First-principles data

formula, space group, case, functional, remark, result
RhGaSb, "F-43m, No. 216", -, PBEsol+DMFT, -, largest lasting magnetic moment of any d shell in the paramagnetic regime 0.017 Bohr magnetons; maximum short-time (τ = 0) d-shell moment 1.119 Bohr magnetons
NiAuTe4, "P2/m, No. 10", "Al substitutional on Au (Al_Au), 1 in 4", PBEsol+DMFT, -, largest lasting magnetic moment of any d shell in the paramagnetic regime 0.120 Bohr magnetons; maximum short-time (τ = 0) d-shell moment 1.021 Bohr magnetons
TaVSi2As2, P4mm, "neutral Si vacancy, 24-atom cell", PBEsol+DMFT, -, largest lasting magnetic moment of any d shell in the paramagnetic regime 0.317 Bohr magnetons; maximum short-time (τ = 0) d-shell moment 1.850 Bohr magnetons
Mn3Fe4, "C2/m, No. 12", -, PBEsol+DMFT, -, largest lasting magnetic moment of any d shell in the paramagnetic regime 1.577 Bohr magnetons; maximum short-time (τ = 0) d-shell moment 2.495 Bohr magnetons
WMoPt2, "P4/mmm, No. 123", "Zn substitutional on Pt (Zn_Pt), 1 in 16", PBEsol+DMFT, -, largest lasting magnetic moment of any d shell in the paramagnetic regime 0.142 Bohr magnetons; maximum short-time (τ = 0) d-shell moment 1.744 Bohr magnetons
TaMn2Si, Fm-3m, "neutral Si vacancy, 32-atom cell", PBEsol+DMFT, -, largest lasting magnetic moment of any d shell in the paramagnetic regime 1.125 Bohr magnetons; maximum short-time (τ = 0) d-shell moment 2.160 Bohr magnetons
Nb8CN3, "P-3m1, No. 164", "P substitutional on N (P_N) (site 2 of 2), 1 in 12", PBEsol+DMFT, -, largest lasting magnetic moment of any d shell in the paramagnetic regime 0.087 Bohr magnetons; maximum short-time (τ = 0) d-shell moment 1.699 Bohr magnetons
TiRhCoSn, "F-43m, No. 216", "(110) slab, 8.7 Å film", PBEsol+DMFT, not the ground state, largest lasting magnetic moment of any d shell in the paramagnetic regime 0.550 Bohr magnetons; maximum short-time (τ = 0) d-shell moment 1.588 Bohr magnetons; m*/m_band 1.496